First-principles data

According to r2SCAN meta-GGA, a (1 1 2)-oriented spinel Cu2GeO4 surface (outermost layer a half-occupied layer of O, subsurface a half-occupied layer of Cu, a half-occupied layer of O and O) has a surface energy σ of 1.23 J/m².

At the r2SCAN meta-GGA level, a (1 1 0)-oriented B2 PdZr surface in No. 221 (outermost layer PdZr, subsurface PdZr) shows a surface energy σ of 1.46 J/m².